Simulation summary

Task: estimate the DFT (LDA) result for K2TiTeO6 (space group Fm-3m, cubic) (remark: doubtful).
Answer: hole mass (harmonic mean over directions) 1.249 m_e